Q: What does transition-state theory on r2SCAN-D4//PBE0-D3(BJ) give for the gas-phase reaction InCl2(OtBu) → InCl2(OH) + Me2C=CH2 (remark: not checked against measurements)?
A: The log10 of the high-pressure-limit rate constant in s⁻¹ at 200 °C is -8.8, the log10 of the high-pressure-limit rate constant in s⁻¹ at 300 °C is -4.7 and the log10 of the high-pressure-limit rate constant in s⁻¹ at 400 °C is -1.9.

Q: What does RPBE//rev-vdW-DF2 give for CH3CH2C adsorbed on Ni/Si-terminated NiSi(111) (remark: the same calculation in rev-vdW-DF2 missed its lab check)?
A: The ΔEf [CH4(g)/H2(g) reference] is 3.04 eV.

Q: What does RPBE//r2SCAN+rVV10 give for the reaction H* + H* → H2(g) (recombinative desorption) at neighbouring atoms of two dimers in one row (Si-H and Si-H) on H-covered Si(001)-2×1 (2.36 nm² surface cell) (remark: not checked against measurements)?
A: The reaction energy ΔEr to the isolated products is 2.09 eV, the energy of reaction to the adsorbed products (desorption not included) is 2.11 eV and the desorption energy of the volatile product is -0.02 eV.

Task: estimate the harmonic transition-state theory on optB88-vdW//rev-vdW-DF2 result for CoO(acac)* dissociation to Co(acac)* + O* on the (0001) surface of cobalt (acac: acetylacetonate) (remark: the same calculation in rev-vdW-DF2 missed its lab check on barriers; the saddle has no imaginary mode on a rigid slab).
Answer: log10(k1/s⁻¹), forward step, T = 200 °C 7.9, log10(k1/s⁻¹), forward step, T = 300 °C 8.7, log10(k1/s⁻¹), forward step, T = 400 °C 9.2 and log10 kb (s⁻¹ per site, unit coverages) at 300 °C 10.8

Task: estimate the DLPNO-CCSD(T)/CBS//B3LYP-D4 plus ωB97M-V/SMD solvation result for the aqueous reaction H2O + SiF2(OH)(SiH3) → SiF2(OH)2 + SiH4 (undissociated molecules at 1 mol/L in pure water, no explicit solvent) (remark: checked against only a few measurements).
Answer: Gibbs free energy of reaction at 25 °C -122.3 kJ/mol

Q: What does optB88-vdW//r2SCAN+rVV10 give for the reaction HfCp2Cl2 → Hf(C5H5)2Cl* + Cl* (HfCp2Cl2 = dichlorobis(cyclopentadienyl)hafnium) at a full inhibitor layer of aniline (bound by aniline → C6H6N* + ½ H2; 2.0 per nm²), less one molecule per cell, on bare W(110) (1.48 nm² cell) (remark: not checked against measurements)?
A: The apparent barrier (transition state vs. separated reactants) is -1.09 eV, the activation barrier from the adsorbed state is 0.32 eV and the adsorbed-product state energy with respect to the isolated reactants is -1.58 eV.

Task: estimate the LAK + Landauer transport result for the fcc Cu(111) / L12 Al3Lu(111) junction (listed from the bottom up, matched at 16:3 surface cells, strained by up to 0.4%, each crystal's close-packed rows turned from the last one's by 30°) (remark: the same calculation in r2SCAN missed its lab check on sharp joins of pure metals; an idealized interface).
Answer: AR 1.44 fΩ m², mean electron reflectance for upward incidence from the lower Cu 68.3 %, average reflection probability of electrons arriving from the overlying Al3Lu 33.9 % and Landauer G/A 0.3539 ×10¹⁵ S/m²

Task: estimate the PBEsol + Landauer transport result for Cl substituting for Al at the (211) twin boundary in θ-CuAl2 (segregant areal density 2.71 nm^-2) (remark: the same calculation in r2SCAN missed its lab check on pure metals' clean boundaries; may include another fault beside the boundary; the solute changed the boundary's structure; may not be converged).
Answer: change in specific resistance relative to the clean grain boundary 0.149 fΩ m², AR 1.02 fΩ m², 1 − T̄ (T̄ = mean electron transmission probability) 50.1 % and Landauer G/A 0.4930 ×10¹⁵ S/m²

Task: estimate the optB88-vdW//rev-vdW-DF2 result for CH3OH* → CH2OH* + H* on Mo(110) already carrying 10.7 × 10¹⁴ F adatoms/cm² (surface cell area 1.12 nm²) (remark: the same calculation in rev-vdW-DF2 missed its lab check on clean surfaces' barriers; the layer rearranges into a higher form than its reference, and a lower one may exist; the layer has a lower arrangement that the search missed; the barrier may be too high, as the path starts above the reactants' lowest state; counts from the reactant's rearranged layer; the top may be too high, as its layer is in a higher form than the reactant's).
Answer: reverse Ea relative to isolated adsorbed products 1.17 eV

Q: What does r2SCAN+rVV10 give for monoclinic (P21/c) ZrO2 with uncompensated vacancies on 3.12% of the O sites (clamped to the polar phase's (111) plane at +2% biaxial strain, in its own lowest orientation, Zr32O62 cell)?
A: The mass per unit volume is 6.001 g cm⁻³ and the effective polar phonon frequency is 344 cm^-1.

Q: What does rev-vdW-DF2 give for H2(ads) → 2 H(ads) on Ru(0001) with 7.9 preadsorbed H atoms per nm² (surface cell area 1.02 nm²)?
A: The H–H separation in the transition state of the bond undergoing scission is 1.21 Å, the imaginary frequency of the transition state (magnitude, rigid slab) is 779 cm^-1, the Bader charge on the adsorbate in the transition state (net) is -0.12 e and the ZPE difference between transition state and initial state is -0.09 eV.

Q: What does rev-vdW-DF2 give for Ti in place of one Si atom 2.8 Å below the Si/Ti-terminated C54-TiSi2(131) surface (axis convention a < b < c)?
A: The height h of Ti above the top atoms of the bare surface is -2.95 Å, the Δr(Ti) relative to the lattice site is 0.21 Å, the shortest Ti–Si distance is 2.60 Å, the distance of the titanium atom from the nearest neighboring titanium atom is 2.63 Å, the Bader charge on Ti is 0.88 e and the greatest distance moved by a host atom is 0.19 Å.

Task: estimate the ωB97M(2)//PBE0-D3(BJ) result for the gas-phase reaction SiI3OC(CH3)(CHC(CH3)(O)) → CH3CCC(CH3)O + SiI3OH (remark: the same calculation in ωB97M-V missed its lab check on main-group barriers).
Answer: activation enthalpy of an individual reaction step at 298 K 308.2 kJ/mol

Q: What does r2SCAN+rVV10 give for the band of the bend of OH bonded to Si (mixed with the Si-O stretch of OH bonded to Si; motion of the slab's own bonds; the higher in wavenumber of 2 such; one mode per cell) at the reacting site after the step O-HfCl3* + H2O → O-HfCl2(OH)* + HCl (earlier: HfCl4 binds at O-H and loses Cl as HCl) on hydroxylated (101) face of α-cristobalite SiO2 with 4.9 OH nm⁻² present as single silanols (cell area 1.6 nm²) (remark: the product may have lower forms)?
A: The relative contribution of the named vibration to the band is 33 %.

Task: estimate the dielectric-dependent range-separated hybrid r2SCAN result for a single N-for-Cl substitution in a free-standing monolayer of beta-ZrNCl (remark: such values missed their lab check).
Answer: (2+/1+) CTL above the VBM 0.69 eV, (2+/1+) CTL below the CBM 3.19 eV, position of the +2/+1 defect transition level relative to E_vac -7.28 eV, (1+/0) CTL above the VBM 1.96 eV, donor ionization energy (1+/0) 1.92 eV and position of the +1/0 defect transition level relative to E_vac -6.01 eV

Task: estimate the scalar-relativistic r2SCAN result for the isolated neutral Ga–In diatomic system (lowest-energy electronic solution found).
Answer: HOMO level at 0.3 Å separation -3.63 eV, HOMO level at 0.35 Å separation -1.06 eV, HOMO level at 0.4 Å separation -4.35 eV, HOMO level at 0.45 Å separation -6.89 eV, HOMO level at 0.5 Å separation -6.85 eV and HOMO level at 0.6 Å separation -6.21 eV